{"formula": "orthorhombic MoNi3", "sg": "Pmmn", "xc": "DFT (PBE)", "E_f [eV atom⁻¹]": -0.10}
{"formula": "Ba2UO2(PO4)2", "sg": "C2/m", "xc": "r2SCAN meta-GGA", "E_f [eV atom⁻¹]": -3.10}
{"formula": "hexagonal ReRu3Pt2", "sg": "P-62m", "xc": "DFT (PBE)", "E_f [eV atom⁻¹]": -0.05}
{"formula": "trigonal Sr3InGeI5", "sg": "P3m1", "xc": "optB86b-vdW", "E_f [eV atom⁻¹]": -1.32}